First-principles data

Crystal	Symmetry	System	Method	Result	measured
MnFe2Ge	-	(110) film, about 8 Å thick, with Co for the outermost Fe	DFT-r2SCAN	electronic density of states near the Fermi level (within about 0.2 eV) 0.585 states/eV per atom; spin polarization P close to the Fermi level -33.15 %; maximum local spin moment 3.669 μ_B	-
AuSn5Sb4	I4/mmm	neutral Sn interstitial, 30-atom cell	DFT-PBEsol	electronic density of states near the Fermi level (within about 0.4 eV) 0.478 states/eV per atom	-
Sr6Ga5N	R-3c	neutral Sr vacancy, 24-atom cell	DFT-r2SCAN	displacement d_max of the most displaced host atom 0.347 Å	-
HfPt2O6	No. 162	-	DFT-r2SCAN	cell length a 5.187 Å; unit cell dimension c 4.394 Å	-
Cd3ZnO4	No. 31	P incorporated on the O sublattice (site 2 of 3), 1 out of 16	MS-PBEl	total spin moment per cell 1.073 μ_B; maximum local spin moment 0.275 μ_B	-
TiTa2Si6	C222	-	DFT-r2SCAN	ΔHf -0.5 eV per atom	-
chalcopyrite CdSiAs2	No. 122	Mn incorporated on the Cd sublattice, 1 out of 8	DFT-PBEsol	total spin moment per cell 5 μ_B; maximum local spin moment 4.067 μ_B	-
TaPdTe2	No. 14	2D slab, 1 ML	vdW-DF3-opt2	electronic density of states near the Fermi level (within about 0.2 eV) 0.509 states/eV per atom	-
NbSn2Te4Se2	No. 12	-	r²SCAN+D3(BJ)	cell volume per atom 29 A^3/atom	-
AgCu2AsS4	No. 31	-	r²SCAN+D3(BJ)	calculated band gap 0.7 eV	-
T′-La2CuO4	-	Co incorporated on the Cu sublattice, 1 out of 5	DFT-PBEsol	substitutional energy -0.2 eV	-
Rb2TcF6	No. 164	-	DFT-PBEsol	cell length a 5.940 Å; unit cell dimension c 4.793 Å	a = 5.986, c = 4.798 Å (K2GeF6 type)